Calculated properties

crystal & symmetry & functional & density of states within about 0.2 eV of the Fermi level [states/eV per atom] & spin polarisation near the Fermi level [%] & largest spin moment on one atom [μB] \\
\hline
CrPt$_{6}$As & #123 & rSCAN & 0.961 & 37.59 & 3.089 \\